* NbTi2C2N (space group Amm2, No. 38): optPBE-vdW density of states within about 0.2 eV of the Fermi energy 0.926 states/eV per atom
* AlGaTe3 (space group Cc, No. 9): LMBJ directionally averaged hole effective mass (harmonic mean) 0.692 m₀
* AuIn2Ga (space group R3m, No. 160): PET-OMAD-S (machine-learned potential) formation energy from the elements -0.06 eV/atom
* BiSBr (bismuth sulfobromide) (space group P21/m, No. 11): HSE06+D3 S-site bond length averaged over the 3 nearest neighbours 2.695 Å